formula, system, method, remark, Fermi-contact hyperfine coupling a for silicon-29 [MHz], ²⁹Si dipolar hyperfine coupling T (A∥ = a_iso + 2T) [MHz]
Si, "S-vacancy complex (VSi–SSi), charge +1, spin 1/2, about Cs symmetry, nucleus: Si with 3 Si at 2.34 Å, with the most spin", PBEsol on HSE06 geometries, the isotropic part lacks core polarization, -224, -41.1